Simulation summary

Lu2Ta2O7 (space group Fd-3m), (110) surface, ending in half a plane of O over half a plane of LuTa, half a plane of O and LuTaO3; r2SCAN; out-of-plane displacement of outer oxygen atoms (positive away from the slab centre) -0.14 Å
orthorhombic AsLaTe (space group Pnma), V_Te^×, Te-rich; r²SCAN+rVV10; formation energy 3.25 eV
α-titanium aluminium carbide 312, (10-12) facet, outermost layer half a layer of Al2C2, subsurface Ti; r2SCAN; isotropic surface stress f (tensile positive) 0.5 N/m
monoclinic SnPO3F (stannous monofluorophosphate) (space group P2_1/c), self-localized hole; r²SCAN+rVV10; trapping energy 0.72 eV; level energy relative to the VBM (E − E_VBM) 2.41 eV; structural distortion energy ΔE_dist 1.69 eV; hopping energy barrier E_hop 0.41 eV